Simulation summary

* adsorbed BO on Ir(111): rev-vdW-DF2 smallest bond length between B of the adsorbate and Ir of the surface 2.23 Å, B-O bond length of the adsorbed species 1.25 Å